Within r²SCAN+rVV10//rev-vdW-DF2, Mo(C$_{6}$H$_{6}$)$_{2}$(g) + 8 SiHCl$_{3}$(g) → MoSi$_{2}$(s) + 2 C$_{6}$H$_{6}$(g) + 6 SiCl$_{4}$(g) + 4 H$_{2}$(g) (remark: this method missed its lab check, putting depositions too far uphill) is found to have an electronic reaction energy of -2.94 eV, a reaction free energy with each gas at 1 bar (200 °C) of -4.23 eV, a reaction free energy with each gas at 1 bar (300 °C) of -4.47 eV and a reaction free energy with each gas at 1 bar (400 °C) of -4.71 eV. the reaction Pt(acac)2(g) + 2 BH3(g) → Pt(s) + 2 BH2OC(CH3)(CHC(CH3)(O))(g) + H2(g) (acac: acetylacetonate) was studied in RPBE//rev-vdW-DF2 (remark: this method missed its lab check, putting depositions too far uphill), where its electronic reaction energy equals -4.48 eV, its reaction free energy with each gas at 1 bar (200 °C) equals -4.32 eV, its reaction free energy with each gas at 1 bar (300 °C) equals -4.30 eV and its reaction free energy with each gas at 1 bar (400 °C) equals -4.28 eV. Within optB88-vdW//rev-vdW-DF2, conversion of one Ni(CH$_{2}$CHCH$_{2}$)$_{2}$(g) with 12 O$_{3}$(g) to Ni(s), releasing 6 CO$_{2}$(g), 5 H$_{2}$(g) and 12 O$_{2}$(g) (remark: this method missed its lab check, putting depositions too far uphill) is found to have an electronic reaction energy of -41.02 eV, a reaction free energy with each gas at 1 bar (200 °C) of -47.87 eV, a reaction free energy with each gas at 1 bar (300 °C) of -49.17 eV and a reaction free energy with each gas at 1 bar (400 °C) of -50.46 eV. Within RPBE//rev-vdW-DF2, the reaction Mo(CH2CHCH2)Cp(CO)2(g) + 14/3 O3(g) → Mo(s) + 6 CO2(g) + 4 CO(g) + 5 H2(g) (remark: this method missed its lab check, putting depositions too far uphill) is found to have an electronic reaction energy of -30.69 eV, a reaction free energy with each gas at 1 bar (200 °C) of -37.54 eV, a reaction free energy with each gas at 1 bar (300 °C) of -38.79 eV and a reaction free energy with each gas at 1 bar (400 °C) of -40.03 eV. the reaction 2 Mo(C6H6)2(g) + 1/2 (CH3)2NNH2(g) → Mo2N(s) + 4 C6H6(g) + CH4(g) was studied in RPBE//rev-vdW-DF2 (remark: this method missed its lab check, putting depositions too far uphill), where its electronic reaction energy equals -5.25 eV, its reaction free energy with each gas at 1 bar (200 °C) equals -7.20 eV, its reaction free energy with each gas at 1 bar (300 °C) equals -7.59 eV and its reaction free energy with each gas at 1 bar (400 °C) equals -7.97 eV. Within optB88-vdW//rev-vdW-DF2, the reaction Cu(dmap)2(g) + [Al(N(CH3)2)3]2(g) + 3 H2(g) → CuAl2(s) + Hdmap(g) + CH3N(CH3)CH2C(CH3)O(g) + 6 HN(CH3)2(g) (Hdmap: 1-dimethylamino-2-propanol, dmap: 1-dimethylamino-2-propoxide) (remark: this method missed its lab check, putting depositions too far uphill) is found to have an electronic reaction energy of 3.08 eV, a reaction free energy with each gas at 1 bar (200 °C) of 0.18 eV, a reaction free energy with each gas at 1 bar (300 °C) of -0.50 eV and a reaction free energy with each gas at 1 bar (400 °C) of -1.15 eV. Within RPBE//rev-vdW-DF2, the reaction 2 Ni(CH2CHCH2)Cp(g) + 2 SiH3Cl(g) → Ni2Si(s) + 2 CpH(g) + 2 CH3CHCH2(g) + SiCl2(g) + H2(g) (remark: this method missed its lab check, putting depositions too far uphill) is found to have an electronic reaction energy of -2.46 eV, a reaction free energy with each gas at 1 bar (200 °C) of -3.77 eV, a reaction free energy with each gas at 1 bar (300 °C) of -4.08 eV and a reaction free energy with each gas at 1 bar (400 °C) of -4.38 eV. Within RPBE//rev-vdW-DF2, the reaction Zr(N(CH3)2)3Cp(g) + 2 SiH3CH3(g) → ZrSi2(s) + 3 CH3NCH2(g) + 7/2 C2H4(g) + 3 H2(g) (remark: this method missed its lab check, putting depositions too far uphill) is found to have an electronic reaction energy of 4.49 eV, a reaction free energy with each gas at 1 bar (200 °C) of -0.29 eV, a reaction free energy with each gas at 1 bar (300 °C) of -1.18 eV and a reaction free energy with each gas at 1 bar (400 °C) of -2.08 eV. Within r²SCAN+rVV10//rev-vdW-DF2, the reaction Ti(CH3)2Cp2(g) + 17 AlH(CH3)2(g) → Al3Ti(s) + 2 AlCp(g) + 12 Al(CH3)3(g) + 17/2 H2(g) (remark: this method missed its lab check, putting depositions too far uphill) is found to have an electronic reaction energy of -6.14 eV, a reaction free energy with each gas at 1 bar (200 °C) of -7.23 eV, a reaction free energy with each gas at 1 bar (300 °C) of -7.51 eV and a reaction free energy with each gas at 1 bar (400 °C) of -7.78 eV. Within r²SCAN+rVV10//rev-vdW-DF2, Co(CH$_{2}$CHCH$_{2}$)(CO)$_{3}$(g) + 9/2 O$_{2}$(g) → Co(s) + 6 CO$_{2}$(g) + 5/2 H$_{2}$(g) (remark: this method missed its lab check, putting depositions too far uphill) is found to have an electronic reaction energy of -18.83 eV, a reaction free energy with each gas at 1 bar (200 °C) of -20.48 eV, a reaction free energy with each gas at 1 bar (300 °C) of -20.76 eV and a reaction free energy with each gas at 1 bar (400 °C) of -21.05 eV. Within rev-vdW-DF2, the reaction Ru(CO)5(g) + Al(CH3)3(g) → RuAl(s) + 3/2 C2H6(g) + 5 CO(g) (remark: this method missed its lab check, putting depositions too far uphill) is found to have an electronic reaction energy of 1.22 eV, a reaction free energy with each gas at 1 bar (200 °C) of -1.52 eV, a reaction free energy with each gas at 1 bar (300 °C) of -2.06 eV and a reaction free energy with each gas at 1 bar (400 °C) of -2.59 eV. the reaction Ti(N(CH3)2)2Cl2(g) + 3 SiH3Cl(g) → TiSi2(s) + 2 CH3NCH2(g) + SiCl2(g) + 4 H2(g) + 3 HCl(g) was studied in RPBE//rev-vdW-DF2 (remark: this method missed its lab check, putting depositions too far uphill), where its electronic reaction energy equals 6.00 eV, its reaction free energy with each gas at 1 bar (200 °C) equals 1.92 eV, its reaction free energy with each gas at 1 bar (300 °C) equals 1.19 eV and its reaction free energy with each gas at 1 bar (400 °C) equals 0.45 eV. Within optB88-vdW//rev-vdW-DF2, the reaction Ru(acac)3(g) + 1/2 H2(g) → Ru(s) + Hacac(g) + 2 CH2CO(g) + 5/2 C2H4(g) + CO2(g) (Hacac: acetylacetone (enol), acac: acetylacetonate) (remark: this method missed its lab check, putting depositions too far uphill) is found to have an electronic reaction energy of 4.03 eV, a reaction free energy with each gas at 1 bar (200 °C) of -0.38 eV, a reaction free energy with each gas at 1 bar (300 °C) of -1.22 eV and a reaction free energy with each gas at 1 bar (400 °C) of -2.04 eV. the reaction Ir(cod)Cp(g) + 67/2 N2O(g) → Ir(s) + 12 CO2(g) + CO(g) + 67/2 N2(g) + 17/2 H2O(g) (cod: 1,5-cyclooctadiene) was studied in r²SCAN+rVV10//rev-vdW-DF2 (remark: this method missed its lab check, putting depositions too far uphill), where its electronic reaction energy equals -82.15 eV, its reaction free energy with each gas at 1 bar (200 °C) equals -98.73 eV, its reaction free energy with each gas at 1 bar (300 °C) equals -101.86 eV and its reaction free energy with each gas at 1 bar (400 °C) equals -105.05 eV. the reaction Cu(P(CH3)3)Cp(g) + [Al(CH3)2Cl]2(g) → Cu(s) + AlCp(g) + Al(CH3)Cl2(g) + P(CH3)3(g) + 3 CH3(g) was studied in RPBE//rev-vdW-DF2 (remark: this method missed its lab check, putting depositions too far uphill), where its electronic reaction energy equals 6.48 eV, its reaction free energy with each gas at 1 bar (200 °C) equals 3.34 eV, its reaction free energy with each gas at 1 bar (300 °C) equals 2.77 eV and its reaction free energy with each gas at 1 bar (400 °C) equals 2.21 eV. the reaction Ni(acac)2(g) + 2 SiH2Cl2(g) → NiSi(s) + 2 Hacac(g) + SiCl2(g) + 2 HCl(g) (Hacac: acetylacetone (enol), acac: acetylacetonate) was studied in RPBE//rev-vdW-DF2 (remark: this method missed its lab check, putting depositions too far uphill), where its electronic reaction energy equals 1.21 eV, its reaction free energy with each gas at 1 bar (200 °C) equals -0.28 eV, its reaction free energy with each gas at 1 bar (300 °C) equals -0.58 eV and its reaction free energy with each gas at 1 bar (400 °C) equals -0.88 eV. Within RPBE//rev-vdW-DF2, the reaction TiCpCl3(g) + 4/3 NH3(g) → TiN(s) + CpH(g) + 1/6 N2(g) + 3 HCl(g) (remark: this method missed its lab check, putting depositions too far uphill) is found to have an electronic reaction energy of 2.44 eV, a reaction free energy with each gas at 1 bar (200 °C) of 1.00 eV, a reaction free energy with each gas at 1 bar (300 °C) of 0.77 eV and a reaction free energy with each gas at 1 bar (400 °C) of 0.55 eV. Within optB88-vdW//rev-vdW-DF2, the reaction HfBr4(g) + 4/3 Si3H8(g) → HfSi2(s) + 2 SiBr2(g) + 16/3 H2(g) (remark: this method missed its lab check, putting depositions too far uphill) is found to have an electronic reaction energy of 3.20 eV, a reaction free energy with each gas at 1 bar (200 °C) of 0.29 eV, a reaction free energy with each gas at 1 bar (300 °C) of -0.25 eV and a reaction free energy with each gas at 1 bar (400 °C) of -0.80 eV. the reaction Ni(iPr-amd)2(g) + AlI3(g) + 1/2 H2(g) → NiAl(s) + 2 CH3CH(CH3)NC(CH3)NC(CH3)CH3(g) + 3 HI(g) (iPr-amd: N,N'-diisopropylacetamidinate) was studied in optB88-vdW//rev-vdW-DF2 (remark: this method missed its lab check, putting depositions too far uphill), where its electronic reaction energy equals 2.52 eV, its reaction free energy with each gas at 1 bar (200 °C) equals 0.10 eV, its reaction free energy with each gas at 1 bar (300 °C) equals -0.32 eV and its reaction free energy with each gas at 1 bar (400 °C) equals -0.74 eV. the reaction Co(CH2CHCH2)(CO)3(g) + Si2Cl6(g) + 2 H2(g) → CoSi2(s) + 3/2 C2H2(g) + 3 CO(g) + 6 HCl(g) was studied in RPBE//rev-vdW-DF2 (remark: this method missed its lab check, putting depositions too far uphill), where its electronic reaction energy equals 8.10 eV, its reaction free energy with each gas at 1 bar (200 °C) equals 3.12 eV, its reaction free energy with each gas at 1 bar (300 °C) equals 2.19 eV and its reaction free energy with each gas at 1 bar (400 °C) equals 1.27 eV. the reaction 68/5 Ti5Si3(s) + Ti(C6H6)2(g) → 51/5 Ti5Si4(s) + 6 TiH2(s) + 12 TiC(s) was studied in optB88-vdW//rev-vdW-DF2 (remark: this method missed its lab check, putting depositions too far uphill), where its electronic reaction energy equals -22.56 eV, its reaction free energy with each gas at 1 bar (200 °C) equals -21.52 eV, its reaction free energy with each gas at 1 bar (300 °C) equals -21.08 eV and its reaction free energy with each gas at 1 bar (400 °C) equals -20.62 eV. Within RPBE//rev-vdW-DF2, the reaction ScCp3(g) + SiH3N(CH3)2(g) → ScSi(s) + 3 CpH(g) + CH3NCH2(g) + 1/2 H2(g) (remark: this method missed its lab check, putting depositions too far uphill) is found to have an electronic reaction energy of 2.00 eV, a reaction free energy with each gas at 1 bar (200 °C) of 0.07 eV, a reaction free energy with each gas at 1 bar (300 °C) of -0.31 eV and a reaction free energy with each gas at 1 bar (400 °C) of -0.68 eV. the reaction 7 AlH3(N(CH3)3)(g) + 3 [CuI]3(g) → Cu9Al4(s) + 3 AlI3(g) + 7 N(CH3)3(g) + 21/2 H2(g) was studied in rev-vdW-DF2 (remark: this method missed its lab check, putting depositions too far uphill), where its electronic reaction energy equals -9.82 eV, its reaction free energy with each gas at 1 bar (200 °C) equals -15.71 eV, its reaction free energy with each gas at 1 bar (300 °C) equals -16.85 eV and its reaction free energy with each gas at 1 bar (400 °C) equals -18.00 eV. the reaction Rh(cod)Cp(g) + 5/18 (CH3)3CNH2(g) → Rh(s) + cod(g) + 35/18 CH3CCH(g) + 5/18 HCN(g) (cod: 1,5-cyclooctadiene) was studied in rev-vdW-DF2 (remark: this method missed its lab check, putting depositions too far uphill), where its electronic reaction energy equals 3.83 eV, its reaction free energy with each gas at 1 bar (200 °C) equals 1.80 eV, its reaction free energy with each gas at 1 bar (300 °C) equals 1.41 eV and its reaction free energy with each gas at 1 bar (400 °C) equals 1.03 eV. the reaction W((CH3)3CN)2(N(CH3)2)2(g) + 12 HCHO(g) → W(s) + 6 C2H2(g) + 12 CO(g) + 21 H2(g) + 2 N2(g) was studied in optB88-vdW//rev-vdW-DF2 (remark: this method missed its lab check, putting depositions too far uphill), where its electronic reaction energy equals 24.41 eV, its reaction free energy with each gas at 1 bar (200 °C) equals 1.93 eV, its reaction free energy with each gas at 1 bar (300 °C) equals -1.79 eV and its reaction free energy with each gas at 1 bar (400 °C) equals -5.56 eV. the reaction 5 TiCpCl3(g) + 7 SiH3N(CH3)2(g) → Ti5Si3(s) + 4 cyclo[CH(SiH3)CHCHCHCH](g) + CpH(g) + 7 CH3NCH2(g) + 15 HCl(g) was studied in r²SCAN+rVV10//rev-vdW-DF2 (remark: this method missed its lab check, putting depositions too far uphill), where its electronic reaction energy equals 30.24 eV, its reaction free energy with each gas at 1 bar (200 °C) equals 18.93 eV, its reaction free energy with each gas at 1 bar (300 °C) equals 16.88 eV and its reaction free energy with each gas at 1 bar (400 °C) equals 14.83 eV. the reaction Hf(N(CH3)2)4(g) + SiH3CH3(g) → HfSi(s) + 4 CH3NCH2(g) + 3 H2(g) + CH4(g) was studied in optB88-vdW//rev-vdW-DF2 (remark: this method missed its lab check, putting depositions too far uphill), where its electronic reaction energy equals 4.94 eV, its reaction free energy with each gas at 1 bar (200 °C) equals 0.53 eV, its reaction free energy with each gas at 1 bar (300 °C) equals -0.26 eV and its reaction free energy with each gas at 1 bar (400 °C) equals -1.04 eV. Within rev-vdW-DF2, the reaction 7 Al(CH3CH(CH2)CH3)3(g) + RuF5(g) → RuAl2(s) + 5 Al(CH3CH(CH2)CH3)2F(g) + 11 CH3C(CH2)CH3(g) + 11/2 H2(g) (remark: this method missed its lab check, putting depositions too far uphill) is found to have an electronic reaction energy of -5.87 eV, a reaction free energy with each gas at 1 bar (200 °C) of -17.11 eV, a reaction free energy with each gas at 1 bar (300 °C) of -19.13 eV and a reaction free energy with each gas at 1 bar (400 °C) of -21.15 eV. the reaction 1/2 [RuF5]2(g) + 7/4 Si2H6(g) → RuSi(s) + 5/2 SiH2F2(g) + 11/4 H2(g) was studied in r²SCAN+rVV10//rev-vdW-DF2 (remark: this method missed its lab check, putting depositions too far uphill), where its electronic reaction energy equals -11.20 eV, its reaction free energy with each gas at 1 bar (200 °C) equals -12.94 eV, its reaction free energy with each gas at 1 bar (300 °C) equals -13.28 eV and its reaction free energy with each gas at 1 bar (400 °C) equals -13.62 eV. Within r²SCAN+rVV10//rev-vdW-DF2, the reaction 3 Ni(Me-amd)2(g) + SiHCl3(g) → Ni3Si(s) + 6 CH3NCCH2(g) + 6 HCN(g) + 8 H2(g) + 3 HCl(g) (Me-amd: N,N'-dimethylacetamidinate) (remark: this method missed its lab check, putting depositions too far uphill) is found to have an electronic reaction energy of 21.17 eV, a reaction free energy with each gas at 1 bar (200 °C) of 5.13 eV, a reaction free energy with each gas at 1 bar (300 °C) of 2.37 eV and a reaction free energy with each gas at 1 bar (400 °C) of -0.41 eV. Within optB88-vdW//rev-vdW-DF2, the reaction Cu(hfac)(cod)(g) + 3/2 Al(CH3)2Cl(g) + 7/3 H2(g) → CuAl(s) + 1/2 AlCl3(g) + cod(g) + 7/3 C2H2(g) + 2 CO(g) + 4/3 CH3(g) + 6 HF(g) (cod: 1,5-cyclooctadiene, hfac: hexafluoroacetylacetonate) (remark: this method missed its lab check, putting depositions too far uphill) is found to have an electronic reaction energy of 7.39 eV, a reaction free energy with each gas at 1 bar (200 °C) of 0.98 eV, a reaction free energy with each gas at 1 bar (300 °C) of -0.29 eV and a reaction free energy with each gas at 1 bar (400 °C) of -1.55 eV. the reaction Ni(EtCp)2(g) + 2 SiH2I2(g) → NiSi2(s) + 2 cyclo[C(CHCH3)CHCHCHCH](g) + 3 H2(g) + 2 I2(g) was studied in optB88-vdW//rev-vdW-DF2 (remark: this method missed its lab check, putting depositions too far uphill), where its electronic reaction energy equals 2.90 eV, its reaction free energy with each gas at 1 bar (200 °C) equals 0.22 eV, its reaction free energy with each gas at 1 bar (300 °C) equals -0.26 eV and its reaction free energy with each gas at 1 bar (400 °C) equals -0.74 eV.